Calculated properties

According to r2SCAN+U+rVV10, tetragonal Rb2MnBrCl5 in I4mm has a mean Bader charge (Rb) of 0.87 e, a mean Bader charge (Mn) of 1.62 e, a mean Bader charge (Br) of -0.47 e and a mean Bader charge (Cl) of -0.58 e.
According to DFT-r2SCAN, hexagonal AuScO2 in P6_3/mmc has a mean Bader charge (Au) of 0.42 e, a mean Bader charge (Sc) of 2.10 e and a mean Bader charge (O) of -1.26 e.
According to DFT-r2SCAN, LaNi3 in R-3m has a mean Bader charge (La) of 1.23 e and a mean Bader charge (Ni) of -0.41 e.
According to DFT-r2SCAN, orthorhombic TbVB4 in Pbam has a mean Bader charge (Tb) of 1.62 e, a mean Bader charge (V) of 1.14 e and a mean Bader charge (B) of -0.69 e.
At the DFT-r2SCAN level, orthorhombic RuSeS in Fdd2 shows a mean Bader charge (Ru) of 0.56 e, a mean Bader charge (Se) of -0.18 e and a mean Bader charge (S) of -0.38 e.
At the DFT-r2SCAN level, tetragonal Mg4In in I4/m shows a mean Bader charge (Mg) of 0.79 e and a mean Bader charge (In) of -3.17 e.
According to r2SCAN+U, orthorhombic manganese orthovanadate in Cmce has a mean Bader charge (Mn) of 1.61 e, a mean Bader charge (V) of 2.27 e and a mean Bader charge (O) of -1.17 e.
At the DFT-r2SCAN level, tetragonal Y2PtCu3Ge4 in P-4m2 shows a mean Bader charge (Y) of 1.75 e, a mean Bader charge (Pt) of -1.19 e, a mean Bader charge (Cu) of -0.30 e and a mean Bader charge (Ge) of -0.35 e.